First-principles data

With DFT-HSE06, we obtain for beta-W-type Nb3In a DOS near EF (about ±0.2 eV) of 1.014 states/eV per atom.
With DFT-PBEsol, we obtain for Ti2GaC MAX phase (uniaxial strain ε = -1.2% along [0001]) a DOS near EF (about ±0.2 eV) of 0.337 states/eV per atom, an E_strained − E_unstrained of 1.695 meV/atom and an axial stress under uniaxial loading (tensile positive) of -3.187 GPa.
With DFT-PBEsol, we obtain for NbZr2SiC4 (space group P3m1) (on the lattice of NbTi2SiC4) a DOS near EF (about ±0.2 eV) of 0.316 states/eV per atom.
Calculations on CoPd2Zn (space group P4mm) (+1.5% biaxial strain in the (001) plane) with DFT-HSE06 yield a DOS near EF (about ±0.2 eV) of 0.414 states/eV per atom, a DOS spin polarization near EF of -42.62 % and a largest on-site spin moment of 2.256 μB.
With DFT-r2SCAN, we obtain for rhombohedral Cu2NiSn (space group R3m, #160) (at a pressure of 2.5 GPa) a DOS near EF (about ±0.2 eV) of 0.388 states/eV per atom.
With WC, we obtain for rhombohedral Cd5S3SeTe (space group R3m, #160) (at a pressure of 2 GPa) a DOS near EF (about ±0.2 eV) of 0.140 states/eV per atom.
Calculations on tetragonal YCr2Ge2 (space group I4/mmm, #139) with DFT-r2SCAN yield a DOS near EF (about ±0.2 eV) of 0.391 states/eV per atom and a largest on-site spin moment of 3.409 μB.
Calculations on cubic TiZn7 (space group Fm-3m, #225) with rMS-RPBEl yield a DOS near EF (about ±0.2 eV) of 0.617 states/eV per atom.
Calculations on monoclinic ordered ScSi1.5Ge0.5 (space group Pm, #6) with DFT-PBEsol (remark: doubtful: it relaxed to a cell whose proportions differ from the given one's by over 8%) yield a DOS near EF (about ±0.2 eV) of 0.353 states/eV per atom.
Calculations on cubic Lu6Ga2N (space group Fm-3m, #225) with mTASK yield a DOS near EF (about ±0.2 eV) of 0.781 states/eV per atom.
Calculations on hexagonal PtNi6Ge (space group P-6m2, #187) (FM ordering) with DFT-r2SCAN yield a DOS near EF (about ±0.2 eV) of 1.214 states/eV per atom, a DOS spin polarization near EF of -63.21 % and a largest on-site spin moment of 0.549 μB.
Calculations on monoclinic NiPd2Sn4 (space group Cm, #8) with BEEF-vdW yield a DOS near EF (about ±0.2 eV) of 0.383 states/eV per atom.